Computed values

Compound & Space group & System & Functional & Remark & Formation energy relative to that of interstitial O next to a vacancy of Al, vacancy on the 2e Al site whose nearest neighbor is Au at 2.59 Å [eV] \\
\hline
AlAu & #11 & O at a vacancy of Au near Au on Al's site, replacing one 2e Al atom whose nearest neighbor is Au at 2.59 Å, cell with β = 92° & RPBE & not checked against measurements & -0.98 \\